Simulation summary

YSc₂InN₄ (space group #65), -0.5% biaxial strain parallel to (001) by r2SCAN meta-GGA → longest distance from Sc to its first shell of neighbours 2.333 Å, strain normal to the (001) plane 0.263 %
YSc₃O₈ (space group #8), -0.8% biaxial strain parallel to (010) by r2SCAN meta-GGA → longest distance from Sc to its first shell of neighbours 2.299 Å, strain normal to the (010) plane 0.901 %